DFT results

With LAK on r2SCAN geometries, we obtain for an O atom (neighbours Ga at 1.88 Å (which has 5 O), Zn at 1.88 Å (3 O), In at 2.13 Å (5 O); 2.53 Å from the defect) at an O vacancy holding two H (charge +1; as two H on metals; the missing O was bonded to 2 Ga and 2 Zn; nearest metals Ga at 1.8 Å, Zn at 2.1 Å, Ga at 2.7 Å, Zn at 3.0 Å and Zn at 3.6 Å) in amorphous InGaZnO4 of low density (5.24 g/cm³) (remark: a learned potential made the glass; the structure isn't a minimum in HSE06; this form is never the stable one in HSE06) a local s spin magnetization inside the PAW sphere of 0.005 electrons and a p-electron spin moment of the atom within its PAW sphere of 0.162 electrons.